DFT results

According to DFT-LDA, perovskite-phase SrTiO<sub>3</sub> with Ca occupying 4 of the Sr sites in 8 formula units (one quasi-random cell, (001) film clamped to the lattice of LaNiO3, space group Pm, pseudocubic axes a ≤ b, single domain at 0 K and fixed strain) (remark: the same calculation in r2SCAN+rVV10 missed its lab check; the perovskite cell's tilts and polarity may come from its cation order; for one orientation of the dopants; the cell is polar, so this may be a frozen ferroelectric's response; omits the quantum motion that keeps real SrTiO3 non-polar) has a mean static permittivity of 73.3, a static permittivity normal to the film of 54.6, a static permittivity along a of 81.0, a static permittivity along b of 84.3 and a static permittivity along c of 54.6. At the r2SCAN+rVV10 level, monoclinic P21/c Hf<sub>0.5</sub>Zr<sub>0.5</sub>O<sub>2</sub> with 6.25% cation-site Al doping and 1.56% of O sites vacant for charge compensation (on a (001) polar-phase template at +1% epitaxial strain, in its own energetically favored orientation, one Hf<sub>15</sub>Zr<sub>15</sub>Al<sub>2</sub>O<sub>63</sub> quasirandom configuration) (remark: not checked against measurements) shows a mean static permittivity (at fixed strain) of 17.8, a static permittivity normal to the film (at fixed strain, with its long axis in the film's plane and its twofold axis in the film's plane) of 20.6, a mean optical permittivity of 4.60, a lowest principal static permittivity (at fixed strain) of 15.0, a middle principal static permittivity (at fixed strain) of 17.7 and a highest principal static permittivity (at fixed strain) of 20.7. According to GGA-PBEsol, the tetragonal (P42/nmc) phase of Hf<sub>0.5</sub>Zr<sub>0.5</sub>O<sub>2</sub> doped with Ca on 6.25% of cation sites, with 3.12% of the O sites vacant for charge compensation (0 GPa, Hf<sub>15</sub>Zr<sub>15</sub>Ca<sub>2</sub>O<sub>62</sub> quasirandom supercell, single configuration) (remark: the same calculation in r2SCAN+rVV10 missed its lab check; the tetragonal cell is distorted, and is tetragonal only on average) has a mean static permittivity (at fixed strain) of 40.0, a lowest principal static permittivity (at fixed strain) of 27.1, a middle principal static permittivity (at fixed strain) of 34.4 and a highest principal static permittivity (at fixed strain) of 58.6. According to GGA-PBEsol, the rutile phase of TiO<sub>2</sub> ((101) film strained 25% of the way to the lattice of RuO2, space group P21/c, the ideal rutile cell's axes, single domain at 0 K and fixed strain) (remark: the same calculation in r2SCAN+rVV10 missed its lab check; functionals disagree over twofold along one direction; its symmetry isn't settled; undoped rutile TiO2 comes out much too soft) has a mean static permittivity of 590, a static permittivity normal to the film of 940, a static permittivity along a of 412, a static permittivity along b of 333 and a static permittivity along c of 1030. According to r2SCAN+rVV10, tetragonal (P42/nmc) HfO2 with Gd on 6.25% of the cation sites and compensating vacancies on 1.56% of the O sites (clamped to the polar phase's (111) plane at +3% biaxial strain, in its own lowest orientation, one quasi-random Hf30Gd2O63 cell) (remark: this method missed its lab check; the tetragonal cell is distorted, and is tetragonal only on average) has a mean static permittivity (at fixed strain) of 27.5, a static permittivity normal to the film (at fixed strain, with its fourfold axis at about 55° to the film's normal) of 22.8, a lowest principal static permittivity (at fixed strain) of 19.2, a middle principal static permittivity (at fixed strain) of 27.3 and a highest principal static permittivity (at fixed strain) of 36.1. According to DFT-LDA, polar orthorhombic (Pca21) HfO2 with Ti on 6.25% of the cation sites ((111) film at -3% biaxial strain, one quasi-random Hf30Ti2O64 cell) (remark: not checked against measurements) has a mean static permittivity (at fixed strain) of 21.2, a static permittivity normal to the film (at fixed strain) of 23.3, a mean optical permittivity of 5.35, a static permittivity along the long axis a (at fixed strain) of 18.9, a static permittivity along b (at fixed strain) of 23.0 and a static permittivity along the polar axis c (at fixed strain) of 21.6. At the GGA-PBEsol level, the perovskite phase of BaTiO<sub>3</sub> ((111) film at +2% biaxial strain, space group Cm, pseudocubic axes a ≤ b ≤ c, single domain at 0 K and fixed strain) (remark: the same calculation in r2SCAN+rVV10 missed its lab check; the cell is polar, so this may be a frozen ferroelectric's response) shows a mean static permittivity of 37.5, a static permittivity normal to the film of 38.1, a static permittivity along a of 37.3, a static permittivity along b of 37.6 and a static permittivity along c of 37.6. According to DFT-LDA, Ce-doped m-ZrO<sub>2</sub> (P21/c), 6.25 cat% Ce (on a (001) polar-phase template at +1% epitaxial strain, in its own energetically favored orientation, one Zr<sub>30</sub>Ce<sub>2</sub>O<sub>64</sub> quasirandom configuration) (remark: not checked against measurements) has a mean static permittivity (at fixed strain) of 20.9, a static permittivity normal to the film (at fixed strain, with its long axis along the film's normal and its twofold axis in the film's plane) of 17.3, a mean optical permittivity of 5.47, a lowest principal static permittivity (at fixed strain) of 17.1, a middle principal static permittivity (at fixed strain) of 22.2 and a highest principal static permittivity (at fixed strain) of 23.5. According to r2SCAN+rVV10, m-phase HfO<sub>2</sub> (P21/c), Sn dopant at 6.25% of cation sites, non-charge-compensated O vacancies at 3.12% of O sites (0 GPa, Hf<sub>30</sub>Sn<sub>2</sub>O<sub>62</sub> quasirandom supercell, single configuration) (remark: not checked against measurements) has a mean static permittivity (at fixed strain) of 18.2, a mean optical permittivity of 4.78, a lowest principal static permittivity (at fixed strain) of 15.4, a middle principal static permittivity (at fixed strain) of 19.0 and a highest principal static permittivity (at fixed strain) of 20.3. At the GGA-PBEsol level, tetragonal (P42/nmc) ZrO<sub>2</sub> co-doped with Al on 3.12% and Y on 3.12% of the cation sites, with compensating vacancies on 1.56% of the O sites (0 GPa, Zr<sub>30</sub>AlYO<sub>63</sub> quasirandom supercell, single configuration) (remark: the same calculation in r2SCAN+rVV10 missed its lab check) shows a mean static permittivity (at fixed strain) of 44.0, a lowest principal static permittivity (at fixed strain) of 21.3, a middle principal static permittivity (at fixed strain) of 53.0 and a highest principal static permittivity (at fixed strain) of 57.8. At the GGA-PBEsol level, polar orthorhombic ZrO<sub>2</sub> whose cation sites are 6.25% Y and 3.12% Si, with 1.56% of the O sites vacant to compensate (0 GPa, Zr<sub>29</sub>Y<sub>2</sub>SiO<sub>63</sub> quasirandom supercell, single configuration) shows a mean static permittivity (at fixed strain) of 27.8, a static permittivity along the long axis a (at fixed strain) of 22.6, a static permittivity along b (at fixed strain) of 28.8 and a static permittivity along the polar axis c (at fixed strain) of 32.0. At the DFT-LDA level, the 8-formula-unit CaTiO<sub>3</sub> perovskite supercell with 6 La substituted for Ca and 6 Al for Ti (one quasi-random cell, stress-free, space group Amm2, pseudocubic axes a ≤ b ≤ c, single domain at 0 K and fixed strain) (remark: the same calculation in r2SCAN+rVV10 missed its lab check; r2SCAN+rVV10 overestimates undoped CaTiO3's permittivity) shows a mean static permittivity of 32.5, a static permittivity along a of 37.1, a static permittivity along b of 30.1 and a static permittivity along c of 30.1.